DFT results

Task: estimate the HISS result for a Sb monovacancy in zinc blende gallium(III) antimonide (space group F-43m, No. 216) (total magnetization (μB): 1 for q = 0, 0 for q = -1) (remark: one charge is never the lowest (negative U); the same atoms are lower as another defect; such values missed their lab check).
Answer: energy released on relaxing charge state -1 from the equilibrium geometry of charge state 0 to its own 0.43 eV

Q: What does HSE06//r2SCAN+rVV10 give for the reaction Br(g) → Br(surface) on originally adsorbate-free Si(111) in the (2×2) adatom/rest-atom reconstruction, with 1.3 Br nm⁻² added by adsorption (surface area of 1.53 nm² per cell) (remark: r2SCAN+rVV10 missed its lab check on metals)?
A: The integral reaction energy at this coverage, averaged from zero coverage is -3.41 eV.

Task: estimate the r2SCAN result for hafnium disilicide (space group Cmcm, No. 63) (C49 structure, axes c < a < b, in shear on (100) along [001], other stresses relaxed) (remark: past the first instability in r2SCAN).
Answer: ρv² of the slowest elastic wave under 14% shear strain -1538.2 GPa and ρv² of the slowest elastic wave under 21% shear strain 7.3 GPa

Q: What does optB88-vdW//rev-vdW-DF2 give for the reaction Si2H6* → 2 SiH3* on Si-terminated MnP-type RhSi(011) (axes b < a < c) precovered with 12.6 Si per nm² (in-plane cell area 1.58 nm²) (remark: the same calculation in rev-vdW-DF2 missed its lab check on clean surfaces' barriers; the search may have missed a lower arrangement of the layer; the clean surface was searched harder than the layer; it binds differently on the clean surface; the clean surface's value is doubtful)?
A: The ΔΔE_TS (covered − clean, each vs. gas phase) is 0.39 eV.

Q: What does HISS give for a Si vacancy with added 2 H near the interface of nitrided SiO2 on 4H-SiC(11-20) (2.2 Å into the 4H-SiC from interface 1) (remark: one site in one model; shallow levels aren't counted; the defect moves or rebonds away from this site; includes a wider rearrangement of the stack; a broken-symmetry spin state)?
A: The equilibrium defect charge at EF − EV = 0, referenced to the 4H-SiC valence band is 2 e and the stable charge state at the CBM of 4H-SiC is -2 e.

Q: What does LAK on r2SCAN geometries give for an O atom (bonded to 3 In; 2.21 Å from the defect) at an O vacancy holding two H (charge +2; as one H on metal and a hydroxyl; the missing O was bonded to 3 In; nearest metals In at 2.2 Å, In at 2.3 Å, In at 2.4 Å, In at 3.2 Å and In at 3.2 Å) in amorphous In2O3 (remark: such values missed their lab check; a learned potential made the glass)?
A: The nuclear quadrupole coupling constant C_Q of ¹⁷O is 4.85 MHz.

Q: What does harmonic transition-state theory on optB88-vdW//rev-vdW-DF2 give for the elementary step CH3CH2OH* → CH3CH2O* + H* on the Rh(111) surface precovered by 2.5 Me-amd nm⁻² (1.57 nm² cell, Me-amd: N,N'-dimethylacetamidinate) (remark: the same calculation in rev-vdW-DF2 missed its lab check on clean surfaces' barriers; any barrier to entering the layer is left out)?
A: The log10 of the reactive sticking probability at 300 °C, assuming no blocking by the layer is -1.2.

Task: estimate the r2SCAN result for Ge migration by the vacancy mechanism in VN (space group P-6m2) (on V's site, paired with a vacancy of V) (remark: not checked against measurements; a structure wasn't relaxed in its final electronic state; activation energies built on it missed their lab check).
Answer: migration barrier within the (001) plane 2.62 eV, upper bound on the barrier to 3D long-range migration, Em 3.01 eV and highest transition-state energy among the impurity hops, referenced to the ground-state impurity–vacancy complex 0.51 eV

Q: What does r2SCAN ΔSCF give for Sc on Ga's site next to interstitial Be in wurtzite GaN (space group P63mc) (charge +2, atom: Be with 3 N at 1.63 to 1.68 Å and 5 Ga at 2.24 to 2.57 Å, part of the defect) (remark: such values missed their lab check, which had only other elements)?
A: The ΔEB(Be 1s) relative to Be_Ga (q = -1) is 2.50 eV.

Q: What does LAK ΔSCF on r2SCAN geometries give for an O atom (bonded to 2 Hf at 2.11 to 2.26 Å and 2 Zr at 2.20 to 2.32 Å; 2.7 Å from the defect's centre; 3.8 Å into the orthorhombic Hf0.5Zr0.5O2 from the electrode's outer plane that the polarization points towards) at an O vacancy (4.1 Å into the orthorhombic Hf0.5Zr0.5O2 from the electrode's outer plane that the polarization points towards) in a stack of orthorhombic Hf0.5Zr0.5O2 between W(001) electrodes (remark: atoms' shifts narrowly missed their lab check; one small model of the interface; the oxide's binding energies are probably too high)?
A: The O 1s core-electron binding energy (CEBE) from the Fermi level, with one-line calibration to experiment is 531.09 eV.

Q: What does rev-vdW-DF2 give for HCHO(ads) on Cl-precovered Ru(0001) with an Cl areal density of 5.9 × 10^14 cm⁻² (in-plane cell area 1.02 nm²) (remark: this method missed its lab check on clean surfaces)?
A: The adsorption energy ΔE_ads (exothermic negative) is -0.86 eV and the change in adsorbate binding energy from the clean surface (positive = weakened, negative = strengthened) is 0.53 eV.

Task: estimate the r2SCAN+rVV10 result for the etch step Cl2(g) → Cl (on a further Ge) + Cl (on a further Si), with the surface's Si-Ge parted (the first reaction of Cl2 near the Ge-Si back bond of (*Ge)(*Si)(*SiH)GeH) on (100)-oriented Si0.5Ge0.5 with a 2×1 surface whose dimer atoms each carry one H (at a site with one Ge that starts bonded to H at 1.54, Si at 2.40, Si at 2.46 and Ge at 2.44 Å, 1.22 nm² cell) (remark: one random arrangement of the alloy).
Answer: difference in outward supercell dipole between the transition state and the starting surface (TS minus surface) -0.57 e Å, Hirshfeld charge on the reacting Ge atom at the transition state 0.05 e and change Δp in the outward component of the cell's electric dipole moment from the starting surface to the final state with products adsorbed -0.27 e Å

Task: estimate the rev-vdW-DF2 result for an ordered monolayer of the carboxylic acid C19H38O2 (R-COOH → RCOO* + ½ H2, R = octadecyl) on pristine Al(111) (4.84 molecules per square nanometre, with 1 in the computational cell).
Answer: no. of gauche bonds in tails 0 per cell, mean count of surface attachment bonds 2 per molecule and mean bond length between adsorbate O and surface Al 1.93 Å

Q: What does r2SCAN give for Ti at the Y position in C-type yttrium sesquioxide (lowest-energy configuration for each charge state) (remark: not checked against measurements)?
A: The charge-state transition level (+1/0) referenced to the VBM is 3.26 eV, the pressure dependence of the (+1/0) level above EV, d(ET − EV)/dP is 27 meV/GPa and the rate of change with pressure of EC − ET for the (+1/0) level is 0 meV/GPa.

Task: estimate the r2SCAN+rVV10 result for the band of the bend of OH bonded to Si (mixed with the rock of CH3 bonded to C; rock of CH2 bonded to C and N; the higher in wavenumber of 2 such; 2 modes per cell) at the reacting site after the step O-H* + SiMe3(NEt2) → O-SiMe2(NEt2)* + CH4 on amorphous SiO2 with 4.1 OH per nm² (1.5 nm² cell) (remark: such values missed their lab check in r2SCAN+rVV10; one small patch, and a learned potential made the glass; the product may have lower forms).
Answer: harmonic freq. (intensity-weighted avg.) 1219 cm⁻¹

Q: What does r2SCAN ΔSCF on r2SCAN+rVV10 geometries give for a Ta atom (in Cl3Ta; bonded to 3 Cl, and to 3 O of the surface) of the adsorbed product of the step O-H* + O-TaCl4* → (O)2TaCl3* + HCl (earlier: TaCl5 binds at O-H and loses Cl as HCl) on hydroxylated α-Al2O3(0001) termination with 15.3 μ-OH/nm² (adsorbed at an areal density of 0.73/nm²) (remark: its lab check passed, but had no case like this; its calibration, in a metal, may not carry over; the product may have lower forms; less sure for a transition metal in a compound)?
A: The Ta 4f7/2 BE (vs. E_vac of the adsorbate-free surface, one-point calibration to experiment) is 30.62 eV.